Relaxed structures from a DFT study of these cases:
- Ge on Ga's site with added H near the interface of Al2O3 on cation-terminated In0.5Ga0.5As(001)
- Ge on Ga's site near the interface of Al2O3 on cation-terminated In0.5Ga0.5As(001)

They can include metastable forms and reference structures, such as a clean host or a free molecule. Learned potentials proposed many of the starting structures, and made any amorphous part.

A periodic cell (Al58As48Ga27GeH3In28O98, charge +1, net moment 1 μB), relaxed in r2SCAN:
263
Lattice="11.849 0 0 0 11.7451 0 0.4268 0.5867 31.418" pbc="T T T"
In 6.544 5.628 0.01
In 0.481 0.107 0.054
Ga 9.109 3.131 0.097
O 7.899 10.594 0.134
Ga 2.676 3.303 0.231
In 11.449 6.601 0.268
In 6.151 0.059 0.456
Ga 8.995 9.271 0.848
Ga 2.93 9.162 0.857
As 4.408 4.732 1.503
As 7.674 1.803 1.657
As 10.283 4.705 1.658
As 7.561 7.458 1.742
As 1.71 1.657 1.821
As 1.572 7.456 1.825
As 10.58 10.767 1.877
As 4.449 10.62 2.006
In 0.081 3.211 3.105
In 5.95 3.265 3.064
Ga 9.056 0.354 3.207
Ga 3.137 6.071 3.173
Ga 8.913 6.065 3.236
In 6.031 8.954 3.272
In 0.115 9.106 3.309
Ga 3.038 0.342 3.389
As 1.729 4.621 4.622
As 7.681 10.525 4.609
As 4.498 1.792 4.712
As 10.349 1.819 4.697
As 7.553 4.616 4.686
As 4.37 7.579 4.718
As 10.332 7.561 4.67
As 1.722 10.536 4.788
In 6.089 0.238 6.101
Ga 3.076 3.211 6.147
In 0.138 6.112 6.095
Ga 8.996 9.062 6.119
In 11.929 0.302 6.151
Ga 8.958 3.2 6.153
In 6.011 6.128 6.154
Ga 3.071 9.067 6.209
As 1.716 1.743 7.624
As 7.63 1.716 7.637
As 10.371 4.641 7.578
As 4.425 4.664 7.637
As 1.697 7.582 7.627
As 7.623 7.61 7.608
As 4.486 10.542 7.604
As 10.343 10.54 7.607
Ga 3.117 0.268 9.037
Ga 9.005 6.099 9.006
Ga 8.997 0.251 9.085
In 6.032 3.197 9.091
In 11.946 3.193 9.092
Ga 3.067 6.127 9.079
In 6.037 9.071 9.1
In 11.934 9.063 9.059
As 7.647 4.685 10.545
As 10.371 7.508 10.49
As 1.738 10.537 10.47
As 4.442 1.733 10.566
As 10.355 1.713 10.589
As 1.688 4.69 10.552
As 4.448 7.567 10.558
As 7.646 10.531 10.579
Ga 8.975 8.926 11.908
Ga 3.037 9.039 11.94
In 0.207 0.274 11.968
In 6.066 0.284 12.035
Ga 3.055 3.228 11.981
Ga 9.037 3.26 12.017
In 6.074 6.145 12.059
In 11.972 6.142 12.067
As 10.661 10.142 13.177
As 4.387 10.523 13.357
As 1.667 1.837 13.483
As 7.563 1.919 13.518
As 4.427 4.671 13.472
As 1.726 7.624 13.535
As 10.37 4.683 13.56
As 7.671 7.606 13.57
H 9.729 11.198 14.082
Ga 3.076 0.295 14.75
Ga 3.098 6.135 14.921
In 6.003 9.174 14.866
Ge 8.851 0.566 15.098
In 5.904 3.263 15.074
In 11.955 3.266 15.093
Ga 9.016 6.1 15.079
In 11.888 8.886 15.108
As 1.582 10.734 16.192
As 4.484 1.482 16.358
As 4.505 7.625 16.378
As 7.422 10.831 16.363
As 7.615 4.606 16.55
As 1.795 4.744 16.489
As 10.372 1.735 16.623
As 10.375 7.447 16.72
Ga 2.897 9.111 17.413
Ga 8.793 9.172 17.524
Ga 3.064 2.935 17.647
In 6.399 6.518 17.816
In 0.465 0.465 18.073
Ga 8.817 2.962 18.094
O 1.529 8.046 18.143
In 0.552 6.207 18.339
In 6.056 0.479 18.357
O 7.372 8.249 18.373
O 1.603 2.154 18.587
O 7.854 1.558 18.946
O 4.342 3.36 18.944
H 9.576 3.857 19.106
O 2.802 10.074 19.089
O 8.758 10.229 19.129
O 3.357 6.044 19.511
O 4.299 0.744 19.617
Al 1.357 9.012 19.596
O 5.731 10.314 19.683
O 0.734 4.646 19.78
Al 4.581 4.87 19.79
O 6.066 5.876 19.791
Al 7.228 9.357 19.773
O 11.505 9.369 19.824
O 11.679 11.796 19.989
Al 1.152 2.976 20.087
Al 10.207 10.684 20.151
Al 4.033 10.823 20.162
O 11.826 6.992 20.468
Al 4.374 2.281 20.605
Al 8.027 1.502 20.776
O 11.463 2.534 20.82
O 6.279 2.224 20.906
O 2.292 8.349 20.942
Al 3.111 6.835 21.006
O 9.589 0.519 21.131
O 2.609 2.956 21.093
O 7.21 8.246 21.188
Al 0.471 5.54 21.267
Al 11.023 8.367 21.335
O 4.763 4.052 21.376
Al 6.216 6.746 21.37
O 9.606 9.563 21.408
O 8.574 3.123 21.519
Al 11.434 0.892 21.677
O 3.21 10.637 21.806
Al 6.718 3.712 21.926
O 7.354 11.942 21.924
Al 10.304 3.317 21.958
O 2.139 5.684 21.999
O 4.567 6.947 21.986
O 4.314 1.217 22.187
O 10.971 4.937 22.244
O 1.272 0.949 22.398
Al 3.079 4.103 22.447
O 6.937 5.462 22.362
O 9.92 7.414 22.463
Al 8.517 8.575 22.495
O 0.36 9.078 22.514
Al 2.178 9.264 22.473
Al 5.994 1.099 22.627
Al 8.992 11.513 22.823
Al 2.887 12.113 22.839
O 10.876 11.457 23.043
O 11.029 2.318 23.239
O 6.525 2.71 23.37
Al 10.286 6.061 23.507
O 1.621 3.765 23.61
O 2.901 8.112 23.634
O 4.181 4.758 23.704
O 8.571 9.981 23.671
Al 1.076 2.075 23.811
Al 3.831 6.571 23.822
O 7.633 7.703 23.823
Al 11.826 10.238 23.822
O 8.845 1.191 23.954
Al 7.262 6.013 24.059
O 1.816 10.35 24.067
O 8.957 5.193 24.24
O 6.184 0.468 24.383
O 2.815 1.297 24.373
O 11.777 6.379 24.438
Al 7.338 1.792 24.619
Al 1.203 5.126 24.736
O 5.327 6.828 24.717
Al 10.33 1.682 24.904
Al 8.198 8.947 25.098
Al 2.426 8.994 25.1
O 12.109 1.46 25.239
Al 5.062 4.613 25.242
O 6.814 4.781 25.249
O 11.041 9.559 25.236
O 2.654 5.957 25.253
O 6.38 9.548 25.39
O 9.497 7.564 25.546
Al 8.555 4.148 25.707
Al 11.429 7.779 25.71
O 10.259 3.364 25.774
Al 3.714 1.448 25.898
Al 5.423 8.165 25.896
Al 6.097 11.223 25.858
O 4.657 3.002 25.97
O 7.848 2.528 26.082
O 1.269 8.322 26.215
O 3.754 8.757 26.213
O 9.766 0.498 26.267
O 1.06 4.307 26.31
O 4.588 11.786 26.547
O 8.614 9.698 26.697
Al 10.305 10.508 26.703
Al 0.759 1.047 26.847
O 4.559 5.346 26.893
Al 2.647 5.103 27.025
O 11.164 6.565 27.048
O 2.414 1.483 27.134
Al 11.439 3.666 27.088
Al 9.399 6.648 27.052
O 6.599 7.466 27.074
O 12.114 11.172 27.06
O 6.965 12.051 27.204
O 8.747 5.037 27.256
Al 8.479 1.271 27.37
Al 2.623 8.093 27.596
Al 4.885 3.652 27.742
O 11.566 2.069 27.869
O 1.942 6.45 27.982
Al 7.65 8.83 28.035
Al 5.626 6.323 28.119
O 3.131 3.805 28.211
O 10.839 9.445 28.209
Al 12.131 6.201 28.446
O 4.191 7.55 28.397
O 6.071 9.704 28.433
Al 5.436 12.091 28.361
O 4.938 2.08 28.473
O 8.834 2.655 28.545
O 6.294 4.605 28.473
O 8.883 7.458 28.464
Al 12.229 10.411 28.619
Al 8.04 4.21 28.721
O 11.768 4.492 28.686
O 1.978 9.519 28.687
Al 3.105 1.946 28.766
O 9.255 12.036 28.813
Al 10.567 1.413 29.226
O 3.732 11.895 29.156
Al 5.211 8.556 29.426
Al 10.01 8.466 29.46
O 8.451 9.49 29.525
O 6.208 7.107 29.737
O 11.452 7.178 29.677
O 11.765 11.77 29.716
Al 3.04 10.464 29.764
Al 8.097 11.15 29.792
O 6.54 12.015 29.834
O 1.739 2.129 29.921
Al 0.652 3.533 30.02
O 8.344 4.743 30.435
O 10.907 2.673 30.572
O 4.195 9.368 30.583
H 4.146 3.245 30.681
O 1.504 4.647 31.069
O 10.476 8.804 31.18
O 2.151 10.766 31.251

A periodic cell (Al58As48Ga27GeH3In28O98, charge +1, net moment 1 μB), relaxed in r2SCAN:
263
Lattice="11.849 0 0 0 11.7451 0 0.4268 0.5867 31.418" pbc="T T T"
In 6.538 5.622 0.012
In 0.473 0.109 0.051
Ga 9.105 3.129 0.099
O 7.882 10.586 0.133
Ga 2.668 3.306 0.236
In 11.441 6.592 0.268
In 6.137 0.052 0.453
Ga 8.981 9.266 0.846
Ga 2.918 9.161 0.853
As 4.391 4.736 1.507
As 7.654 1.801 1.651
As 10.265 4.705 1.661
As 7.541 7.458 1.742
As 1.689 1.66 1.822
As 1.556 7.458 1.823
As 10.556 10.772 1.877
As 4.429 10.622 2.005
In 0.055 3.208 3.111
In 5.926 3.256 3.061
Ga 9.022 0.352 3.208
Ga 3.111 6.072 3.176
Ga 8.888 6.063 3.236
In 6.003 8.949 3.272
In 0.085 9.103 3.301
Ga 3.01 0.338 3.387
As 1.696 4.625 4.625
As 7.64 10.526 4.616
As 4.466 1.791 4.71
As 10.308 1.825 4.698
As 7.522 4.614 4.681
As 4.337 7.582 4.722
As 10.301 7.561 4.667
As 1.687 10.534 4.782
In 6.034 0.228 6.113
In 11.881 0.294 6.137
Ga 3.042 3.207 6.143
In 0.1 6.114 6.099
In 5.973 6.117 6.147
Ga 8.958 9.057 6.115
Ga 8.92 3.208 6.161
Ga 3.025 9.066 6.21
As 1.659 1.742 7.603
As 7.587 1.711 7.63
As 4.382 4.664 7.636
As 10.325 4.662 7.591
As 1.652 7.584 7.635
As 7.581 7.602 7.599
As 4.41 10.545 7.623
As 10.305 10.529 7.6
Ga 8.963 6.124 9.032
Ga 8.952 0.239 9.069
Ga 3.01 0.264 9.051
In 5.988 3.19 9.082
In 11.911 3.2 9.077
Ga 3.021 6.124 9.083
In 5.972 9.046 9.077
In 11.888 9.061 9.072
As 4.346 1.747 10.529
As 10.328 1.702 10.55
As 7.608 4.675 10.538
As 10.324 7.543 10.537
As 1.635 10.543 10.534
As 7.581 10.511 10.535
As 1.635 4.694 10.557
As 4.392 7.562 10.565
In 5.945 0.244 11.93
Ga 8.899 8.963 11.939
In 11.925 0.268 12.048
Ga 2.994 3.227 11.988
Ga 8.998 3.215 11.975
In 6.022 6.12 12.046
Ga 2.971 9.029 11.954
In 11.908 6.124 12.082
As 7.515 1.795 13.381
As 10.285 10.399 13.393
As 4.351 10.494 13.358
As 1.627 1.822 13.499
As 4.393 4.649 13.478
As 1.635 7.645 13.546
As 10.338 4.615 13.564
As 7.629 7.563 13.554
Ge 8.843 11.927 14.657
Ga 3.047 12.018 14.751
Ga 3.082 6.169 14.925
In 5.985 9.137 14.855
In 5.924 3.179 15.012
In 12.017 3.325 15.13
Ga 9.002 6.07 15.058
In 11.766 8.966 15.08
H 9.918 1.068 15.825
As 1.547 10.723 16.193
As 4.489 1.449 16.347
As 7.468 10.77 16.28
As 4.498 7.623 16.382
As 7.589 4.568 16.504
As 1.86 4.768 16.513
As 10.373 7.412 16.7
As 10.651 1.995 16.96
Ga 2.883 9.106 17.397
Ga 8.8 9.132 17.504
Ga 3.126 2.94 17.658
In 6.401 6.495 17.797
O 1.541 8.034 18.148
In 0.591 0.45 18.16
Ga 8.779 3.037 18.153
In 6.087 0.478 18.328
In 0.558 6.2 18.336
O 7.376 8.225 18.363
O 1.724 2.145 18.645
O 7.87 1.55 18.939
O 4.407 3.36 18.948
O 2.798 10.088 19.075
O 8.774 10.21 19.105
H 9.329 4.024 19.212
O 3.393 6.036 19.515
O 4.334 0.746 19.61
Al 1.361 9.004 19.593
O 5.751 10.315 19.638
O 0.762 4.642 19.783
Al 4.621 4.868 19.8
O 6.101 5.876 19.786
Al 7.243 9.346 19.752
O 11.499 9.342 19.792
O 11.745 11.747 20.049
Al 1.197 2.98 20.106
Al 10.226 10.675 20.14
Al 4.05 10.827 20.142
O 11.852 6.988 20.469
Al 4.412 2.279 20.607
Al 8.05 1.491 20.774
O 11.495 2.522 20.811
O 6.31 2.218 20.91
O 2.317 8.351 20.932
Al 3.138 6.837 21.002
O 9.614 0.511 21.111
O 2.65 2.964 21.112
O 7.226 8.252 21.18
Al 0.501 5.539 21.268
Al 11.035 8.362 21.325
O 4.805 4.052 21.383
Al 6.243 6.745 21.367
O 9.623 9.565 21.403
O 8.602 3.106 21.529
Al 11.465 0.881 21.682
O 3.233 10.64 21.794
Al 10.334 3.308 21.95
Al 6.746 3.708 21.929
O 7.38 11.933 21.922
O 2.166 5.688 22.002
O 4.594 6.95 21.984
O 4.344 1.211 22.185
O 10.996 4.931 22.238
O 1.3 0.952 22.403
O 6.968 5.462 22.357
Al 3.109 4.108 22.456
O 9.933 7.41 22.454
Al 8.531 8.576 22.49
O 0.377 9.082 22.495
Al 2.197 9.268 22.463
Al 6.022 1.095 22.627
Al 9.015 11.508 22.818
Al 2.914 12.115 22.836
O 10.893 11.458 23.047
O 11.056 2.314 23.235
O 6.55 2.707 23.372
Al 10.307 6.056 23.496
O 1.643 3.769 23.614
O 2.918 8.114 23.626
O 4.205 4.765 23.707
O 8.589 9.978 23.669
Al 1.103 2.076 23.814
Al 3.848 6.576 23.819
O 7.644 7.703 23.816
Al 11.843 10.234 23.814
O 8.867 1.187 23.95
Al 7.294 6.01 24.052
O 1.831 10.348 24.058
O 8.98 5.191 24.236
O 6.207 0.464 24.382
O 2.84 1.3 24.372
O 11.792 6.381 24.432
Al 7.362 1.788 24.618
Al 1.218 5.129 24.736
O 5.336 6.829 24.725
Al 10.351 1.68 24.899
Al 8.209 8.947 25.094
Al 2.44 8.994 25.094
O 12.13 1.462 25.239
Al 5.082 4.633 25.248
O 6.836 4.789 25.249
O 11.056 9.557 25.23
O 2.669 5.96 25.253
O 6.392 9.548 25.388
O 9.506 7.565 25.544
Al 8.574 4.147 25.705
Al 11.44 7.779 25.705
O 10.275 3.363 25.769
Al 3.73 1.459 25.9
Al 5.433 8.167 25.899
Al 6.111 11.224 25.858
O 4.671 3.016 25.971
O 7.865 2.529 26.081
O 1.282 8.323 26.208
O 3.765 8.764 26.211
O 9.781 0.499 26.267
O 1.072 4.313 26.311
O 4.603 11.794 26.546
O 8.625 9.7 26.692
Al 10.317 10.507 26.698
Al 0.771 1.05 26.849
O 4.571 5.355 26.899
Al 2.658 5.11 27.025
O 11.175 6.569 27.045
O 2.427 1.491 27.133
Al 11.451 3.669 27.086
Al 9.41 6.651 27.051
O 6.609 7.47 27.078
O 12.126 11.174 27.058
O 6.976 12.054 27.204
O 8.765 5.037 27.254
Al 8.492 1.271 27.367
Al 2.632 8.099 27.593
Al 4.895 3.659 27.743
O 11.577 2.073 27.869
O 1.951 6.456 27.982
Al 7.66 8.833 28.032
Al 5.636 6.329 28.122
O 3.142 3.813 28.213
O 10.848 9.448 28.208
Al 12.14 6.206 28.445
O 4.2 7.558 28.396
O 6.081 9.707 28.435
Al 5.441 12.098 28.357
O 4.945 2.087 28.472
O 8.854 2.657 28.544
O 6.308 4.608 28.471
O 8.892 7.459 28.462
Al 12.235 10.415 28.618
Al 8.053 4.212 28.718
O 11.774 4.496 28.684
O 1.985 9.525 28.683
Al 3.112 1.955 28.768
O 9.256 12.039 28.815
Al 10.564 1.423 29.221
O 3.737 11.901 29.154
Al 5.217 8.562 29.427
Al 10.016 8.469 29.458
O 8.459 9.494 29.52
O 6.21 7.11 29.742
O 11.459 7.183 29.676
O 11.764 11.776 29.712
Al 3.044 10.471 29.762
Al 8.095 11.151 29.788
O 6.539 12.02 29.83
O 1.742 2.135 29.919
Al 0.652 3.536 30.02
O 8.346 4.742 30.435
O 10.908 2.677 30.573
O 4.197 9.374 30.583
H 4.14 3.243 30.691
O 1.498 4.653 31.07
O 10.467 8.796 31.185
O 2.145 10.769 31.243

A periodic cell (Al58As48Ga27GeH3In28O98, charge +2), relaxed in r2SCAN:
263
Lattice="11.849 0 0 0 11.7451 0 0.4268 0.5867 31.418" pbc="T T T"
In 6.535 5.639 0.01
In 0.469 0.121 0.053
Ga 9.101 3.149 0.099
O 7.894 10.614 0.137
Ga 2.663 3.328 0.234
In 11.447 6.606 0.271
In 6.141 0.071 0.458
Ga 2.91 9.175 0.849
Ga 8.988 9.287 0.848
As 4.391 4.755 1.504
As 7.653 1.826 1.65
As 10.263 4.722 1.659
As 7.541 7.478 1.734
As 1.69 1.677 1.817
As 1.556 7.474 1.826
As 10.559 10.797 1.881
As 4.424 10.637 1.995
In 0.054 3.222 3.101
In 5.925 3.278 3.057
Ga 9.023 0.382 3.203
Ga 3.115 6.09 3.171
Ga 8.887 6.084 3.228
In 6 8.967 3.259
In 0.088 9.123 3.297
Ga 3.012 0.355 3.38
As 1.698 4.639 4.61
As 7.638 10.551 4.595
As 4.467 1.807 4.702
As 10.311 1.85 4.7
As 7.525 4.634 4.678
As 4.339 7.6 4.719
As 10.3 7.583 4.658
As 1.691 10.551 4.78
In 6.038 0.245 6.096
In 11.882 0.309 6.126
Ga 3.04 3.222 6.125
In 0.105 6.13 6.073
In 5.978 6.139 6.139
Ga 8.96 9.093 6.089
Ga 8.926 3.239 6.158
Ga 3.028 9.082 6.206
As 7.598 1.722 7.617
As 1.66 1.758 7.592
As 4.381 4.678 7.616
As 10.336 4.701 7.588
As 1.647 7.595 7.623
As 7.584 7.65 7.575
As 10.308 10.546 7.594
As 4.418 10.565 7.616
Ga 3.01 0.278 9.029
In 5.987 3.198 9.045
Ga 8.985 6.206 8.997
Ga 8.962 0.259 9.06
In 11.909 3.211 9.06
Ga 3.019 6.131 9.057
In 5.981 9.072 9.073
In 11.879 9.063 9.059
As 7.616 4.738 10.436
As 4.359 1.746 10.51
As 1.646 4.692 10.544
As 4.384 7.574 10.537
As 1.637 10.541 10.509
As 7.605 10.526 10.545
As 10.328 1.723 10.555
As 10.325 7.589 10.585
In 5.939 0.229 11.914
Ga 9.008 3.337 11.881
Ga 2.967 9.027 11.931
In 11.964 0.292 12.018
Ga 3.016 3.228 11.963
In 6.047 6.143 11.971
Ga 8.885 9.009 12.006
In 11.926 6.112 12.07
As 7.354 2.056 13.195
As 4.366 10.459 13.349
As 4.437 4.67 13.415
As 1.688 1.784 13.485
As 7.616 7.54 13.545
As 1.634 7.643 13.542
As 10.359 10.439 13.458
As 10.328 4.632 13.556
H 8.359 1.22 14.044
Ga 3.125 6.152 14.838
Ga 3.055 11.937 14.763
In 5.964 9.073 14.852
In 11.812 3.043 15.041
In 5.898 3.256 15.057
Ga 9.028 6.116 15.073
In 11.73 8.857 15.117
Ge 9.27 11.713 15.193
As 1.974 4.402 16.202
As 1.547 10.618 16.189
As 4.588 1.332 16.312
As 7.453 10.701 16.321
As 4.473 7.563 16.443
As 7.677 4.513 16.518
As 10.484 1.385 16.639
As 10.386 7.345 16.761
Ga 2.854 9.074 17.512
Ga 8.829 9.05 17.54
Ga 3.189 2.724 17.641
In 6.473 6.438 17.78
Ga 8.899 2.751 17.969
In 1.637 5.788 18.241
O 1.538 7.869 18.21
In 6.11 0.426 18.352
O 7.365 8.191 18.391
In 1.202 11.736 18.521
O 1.714 2.048 18.648
O 7.866 1.484 18.94
O 4.365 3.373 18.934
H 9.747 3.615 18.934
O 2.87 10.266 18.992
O 8.751 10.188 19.122
O 3.369 6.027 19.531
O 4.347 0.773 19.622
O 5.764 10.319 19.662
O 0.818 4.65 19.796
Al 4.643 4.846 19.808
O 6.072 5.891 19.783
Al 0.925 8.377 19.75
Al 7.24 9.334 19.76
O 11.302 9.278 19.805
Al 1.202 2.942 20.102
Al 10.178 10.711 20.148
O 11.77 11.695 20.117
Al 4.086 10.847 20.167
Al 4.424 2.283 20.639
O 11.916 7.104 20.684
Al 8.054 1.507 20.768
O 11.508 2.533 20.817
O 6.318 2.249 20.902
O 2.334 8.384 20.853
O 9.627 0.551 21.097
O 2.654 2.953 21.113
Al 3.156 6.874 21.059
O 7.215 8.262 21.2
Al 0.5 5.546 21.282
O 4.789 4.062 21.388
Al 6.257 6.745 21.368
O 8.607 3.138 21.495
Al 10.91 8.452 21.471
O 9.545 9.693 21.511
Al 11.465 0.893 21.71
O 3.249 10.655 21.792
Al 10.334 3.321 21.941
Al 6.787 3.711 21.938
O 7.384 11.944 21.91
O 2.181 5.693 21.987
O 4.616 6.961 21.976
O 4.355 1.21 22.201
O 10.96 4.967 22.206
O 1.306 0.962 22.416
O 6.972 5.468 22.363
Al 2.182 9.304 22.41
Al 3.103 4.107 22.466
O 9.846 7.455 22.495
O 0.361 9.161 22.494
Al 6.034 1.092 22.647
Al 8.439 8.629 22.554
Al 9.015 11.489 22.816
Al 2.917 12.116 22.867
O 10.885 11.494 23.081
O 11.056 2.337 23.23
O 6.563 2.71 23.373
Al 10.275 6.075 23.499
O 1.622 3.795 23.602
O 2.886 8.116 23.571
O 4.191 4.772 23.717
O 8.534 10.011 23.735
Al 1.104 2.095 23.823
O 8.865 1.201 23.93
Al 3.818 6.578 23.861
O 7.593 7.724 23.857
Al 11.864 10.297 23.852
O 1.859 10.382 24.041
Al 7.263 6.025 24.073
O 8.958 5.208 24.239
O 6.211 0.469 24.389
O 2.839 1.334 24.38
O 11.77 6.399 24.413
Al 7.37 1.788 24.626
Al 1.193 5.148 24.741
O 5.316 6.839 24.733
Al 10.343 1.686 24.893
Al 2.435 8.997 25.06
Al 8.181 8.96 25.145
O 12.124 1.465 25.236
O 2.643 5.988 25.245
O 11.048 9.582 25.229
Al 5.074 4.622 25.257
O 6.823 4.792 25.256
O 6.373 9.562 25.418
O 9.493 7.585 25.552
Al 8.569 4.158 25.71
Al 11.424 7.804 25.706
O 10.273 3.378 25.758
Al 3.72 1.469 25.917
Al 5.423 8.175 25.916
Al 6.101 11.238 25.873
O 4.668 3.017 25.98
O 7.865 2.54 26.083
O 1.272 8.341 26.178
O 3.75 8.77 26.181
O 9.766 0.512 26.26
O 1.065 4.324 26.307
O 4.59 11.803 26.552
O 8.616 9.715 26.725
Al 10.303 10.526 26.712
Al 0.758 1.065 26.856
O 4.554 5.361 26.893
Al 2.647 5.12 27.035
O 11.17 6.586 27.04
O 2.413 1.502 27.142
Al 11.439 3.684 27.087
Al 9.403 6.665 27.06
O 6.616 7.472 27.075
O 12.111 11.19 27.059
O 6.965 12.073 27.211
O 8.764 5.047 27.256
Al 8.485 1.282 27.373
Al 2.621 8.12 27.575
Al 4.885 3.669 27.753
O 11.561 2.089 27.866
O 1.941 6.479 27.971
Al 5.632 6.337 28.117
Al 7.655 8.839 28.059
O 3.131 3.825 28.217
O 10.844 9.457 28.212
Al 12.133 6.224 28.446
O 4.199 7.579 28.364
O 6.079 9.712 28.442
Al 5.435 12.113 28.371
O 4.934 2.099 28.483
O 8.847 2.668 28.548
O 6.301 4.619 28.463
O 8.89 7.468 28.477
Al 12.227 10.431 28.621
Al 8.047 4.223 28.722
O 11.771 4.513 28.68
O 1.979 9.54 28.667
Al 3.101 1.964 28.778
O 9.255 12.046 28.809
Al 10.555 1.44 29.225
O 3.73 11.912 29.16
Al 5.203 8.569 29.424
Al 10.017 8.482 29.47
O 8.457 9.503 29.542
O 6.193 7.116 29.736
O 11.455 7.196 29.679
O 11.758 11.794 29.711
Al 3.034 10.479 29.757
Al 8.097 11.164 29.795
O 6.539 12.03 29.835
O 1.731 2.151 29.923
Al 0.644 3.554 30.023
O 8.339 4.759 30.433
O 10.9 2.697 30.571
O 4.18 9.375 30.577
H 4.134 3.27 30.685
O 1.494 4.676 31.066
O 10.479 8.818 31.191
O 2.132 10.776 31.237
